{"compound": "Ti monomer on Rh(100)", "method": "r2SCAN+rVV10", "remark": "the program warned about an electronic state", "distance to the nearest Rh atom (at the easiest hop's saddle) [Å]": 2.15, "height above the clean surface's outermost atom (at the easiest hop's saddle) [Å]": 1.66, "Bader charge (at the easiest hop's saddle) [e]": 1.20, "magnitude of its Hirshfeld spin moment (at the easiest hop's saddle) [μB]": 0.00}